crystal  space group  system  method  remark  result
wurtzite ZnO  -  F substitutional on O paired with a Cu substitutional on Zn, charge +1, spin 1/2, about Cs symmetry, nucleus: Cu with 3 O at 1.87 to 1.90 Å, part of the defect and with the most spin  HSE  not checked against measurements  e²Qq/h for ⁶³Cu 68.4 MHz; electric field gradient asymmetry parameter 0.41
anatase TiO2  -  Cu substitutional on Ti, charge -1, spin 1, about D2d symmetry, nucleus: Cu with 6 O at 1.96 to 1.99 Å, part of the defect and with the most spin  r²SCAN on HSE06 geometries  not checked against measurements  e²Qq/h for ⁶³Cu 7.90 MHz
sinoite (Si2N2O)  -  Cu substitutional on Si, charge 0, spin 3/2, about C1 symmetry, nucleus: Cu with 1 O at 1.81 Å and 3 N at 1.87 to 1.89 Å, part of the defect and with the most spin  r²SCAN on HSE06 geometries  not checked against measurements  e²Qq/h for ⁶³Cu 29.6 MHz
monoclinic HfZrO4 (hafnium zirconium oxide)  Pc, monoclinic  Cu substitutional on Hf, polar orthorhombic phase, Hf and Zr in alternate (001) planes, charge +1, spin 2, about C1 symmetry, nucleus: Cu with 6 O at 1.94 to 2.22 Å, part of the defect and with the most spin  PBEsol on HSE06 geometries  not checked against measurements; this charge is never the stable one; a lower, rearranged state exists; not a gapped ground state in this method  e²Qq/h for ⁶³Cu 7.86 MHz
α-Al2O3  R-3c  Cu on Al's site, charge 0, spin 1, about C3 symmetry, nucleus: Cu with 6 O at 1.93 to 2.00 Å, part of the defect and with the most spin  PBEsol on HSE06 geometries  not checked against measurements  e²Qq/h for ⁶³Cu -0.61 MHz
monoclinic HfO2  P2_1/c, monoclinic  Cu substitutional on Hf, charge 0, spin 1/2, about C1 symmetry, nucleus: Cu with 4 O at 1.81 to 1.89 Å, part of the defect, 3.06 Å from the atom with the most spin  HSE  not checked against measurements; a lower, rearranged state exists  e²Qq/h for ⁶³Cu 101 MHz; electric field gradient asymmetry parameter 0.17
4H-SiC  P6_3mc, hexagonal  Cu substitutional on Si, 4H polytype, charge -2, spin 1/2, on the hexagonal site of Si, about Cs symmetry, nucleus: Cu with 4 C at 2.01 to 2.05 Å, part of the defect and with the most spin  PBEsol on HSE06 geometries  not checked against measurements  e²Qq/h for ⁶³Cu 57.3 MHz
alpha-quartz SiO2  -  Cu interstitial paired with a B substitutional on Si, charge +1, spin 1/2, about C1 symmetry, nucleus: Cu with 3 O at 1.84 to 2.00 Å and 1 B at 2.53 Å, part of the defect and with the most spin  r²SCAN on HSE06 geometries  not checked against measurements  e²Qq/h for ⁶³Cu 67.8 MHz
alpha-GaN  -  Cu substitutional on Ga, charge 0, spin 1, about Cs symmetry, nucleus: Cu with 4 N at 1.96 to 1.99 Å, part of the defect and with the most spin  r²SCAN on HSE06 geometries  not checked against measurements  e²Qq/h for ⁶³Cu -59.2 MHz
C  Fd-3m  Cu on C's site, charge -1, spin 1, about C2v symmetry, nucleus: Cu with 8 C at 1.76 to 2.49 Å, part of the defect and with the most spin  HSE  not checked against measurements  e²Qq/h for ⁶³Cu 109 MHz; electric field gradient asymmetry parameter 0.56
zinc blende SiGe  -  Cu substitutional on Si, an ordered alloy, charge 0, spin 1/2, about Cs symmetry, nucleus: Cu with 4 Ge at 2.33 to 2.39 Å, part of the defect, 2.39 Å from the atom with the most spin  HSE  not checked against measurements; not the lowest state that a search found; not HSE06's ground state; probably depends on the cell's size; a mean over unlike nuclei or directions; sensitive to the k-mesh; rough, as it's sensitive to the k-mesh; the sign means little, as η is near 1  e²Qq/h for ⁶³Cu 37.6 MHz; electric field gradient asymmetry parameter 0.92
monoclinic ZrO2  P21/c  Cu on Zr's site, charge -2, spin 1/2, about C1 symmetry, nucleus: Cu with 4 O at 1.91 to 2.10 Å, part of the defect and with the most spin  PBEsol on HSE06 geometries  not checked against measurements  e²Qq/h for ⁶³Cu 44.9 MHz